1. Zn4CdO5 (space group I-4m2): GW (G0W0 from r²SCAN) quasiparticle weight at the valence band maximum 0.73, quasiparticle weight at the conduction band minimum 0.79